PBE+D3(BJ) run on NbWS₄ in No. 6 finished: lattice constant a = 5.611 angstrom, b-axis length = 3.231 angstrom, lattice parameter c = 6.171 angstrom, density ρ = 6.310 g/cm3, mean nearest-neighbour (NN) spacing = 2.417 angstrom, cell angle beta (conventional cell) = 107.7 degrees
r²SCAN+D3(BJ) run on ordered Hf₀.₇₅Ti₀.₂₅S₂ in No. 10, neutral S vacancy (site 2 of 3), supercell of 24 atoms finished: avg. 1NN radial relaxation around the defect (+ outward, − inward) = 0.357 angstrom, max. displacement of host atoms = 0.376 angstrom
EAM (force field) run on CuAl₅(100) surface in No. 65, slab thickness = 5.9 Å finished: E_surf = 1.0 J/m^2
DFT (PBEsol) run on Fe3Al in Fm-3m, In substituting for Al, 1 in 8 finished: lattice constant a = 5.696 angstrom, doped-site bond distance d_avg, averaged over the 8 nearest neighbours = 2.542 angstrom, ΔV_atom/V_atom = 1.922 %